Simulation summary

According to r²SCAN+rVV10, C₁₁H₁₆N₂O₂SiW [P-1] has a volume of 10.2 Å³/atom. According to DFT (r2SCAN), lanthanum rhodium iridium silicide (La₂Rh₃IrSi₄) [P-4m2] has a volume of 17.6 Å³/atom.